DFT results

clean (100)-oriented TiN surface, reaction WOCl4 → WOCl3* + Cl*, 1.16 nm² surface unit cell / r²SCAN+rVV10 / d_TS(W–Cl) of the bond cleaved in the reaction 3.51 Å / lower bound on the saddle-point imaginary frequency 52 cm-1 / zero-point correction to the TS energy referenced to the separated reactants 0.02 eV
Cl-covered W(110) (5.3 Cl atoms per nm² on the terrace), etch step *WOCl + *Cl → WOCl2(g) (the W is an adatom, and takes Cl from the terrace), surface unit cell of 1.13 nm² / r²SCAN+rVV10 / tungsten-chlorine distance in the transition-state geometry, for the bond that forms 2.58 Å / W–Cl distance at the saddle point, shorter of two bonds broken by the reaction 3.30 Å / W-Cl distance at the transition state, a bond that the reaction breaks, longer of two 4.82 Å / lower bound on the imaginary frequency of the first-order saddle point 56 cm-1